Computed values

[HSE06] monoclinic HfO2 (space group P21/c), N on O's site next to interstitial F, charge -1, spin 1/2, on the O site with 3 Hf at a mean 2.08 Å, about C1 symmetry, nucleus: Hf with 6 O at 2.07 to 2.31 Å, 1 N at 2.10 Å and 1 F at 2.25 Å, 2.1 Å from the atom with the most spin (remark: this charge is never the stable one; the isotropic part lacks core polarization): isotropic ¹⁷⁷Hf hyperfine coupling a = 3.77 MHz, axial ¹⁷⁷Hf hyperfine coupling b (A∥ = a + 2b) = 2.32 MHz